Computed values

## hafnium zirconium tin selenide (HfZrSn2Se8) [C2]
HSE06 results
remark: doubtful: it includes the strain energy of another functional's geometry
energy of mixing from ZrSnSe4 and HfSnSe4 in the I-4 structure: -0.012 meV/atom